First-principles data

zinc gallium selenide (ZnGa₂Se₄) [I-4, no. 82], on the lattice of CdGa2Se4 by r²SCAN => ⟨d_NN⟩ 2.453 Å, average of the 4 shortest interatomic distances from the Zn site 2.521 Å
CoNi₃Si₄ [R3, no. 146], +4.5% shear strain between [0001] and [11-20] by GGA-PBE => ⟨d_NN⟩ 2.345 Å, distance from silicon to the closest atom in its first coordination shell 2.319 Å, largest Si–ligand distance in the first coordination shell 2.835 Å